perovskite caesium cadmium fluoride; r2SCAN; average Bader volume of Cs: 31.6 Å³; average Bader volume of Cd: 13.9 Å³; average Bader volume of F: 14.7 Å³
FeCo2Sn3 [Pmma]; r2SCAN; minimum cobalt–tin bond distance d_min: 2.59 Å; minimum iron–cobalt bond distance d_min: 2.60 Å